- B2 YMg: r²SCAN electron-phonon resistivity at 300 K 31.5 micro-ohm cm
- AgAl (Pmmn): GGA-PBEsol electron-phonon resistivity at 300 K 6.4 micro-ohm cm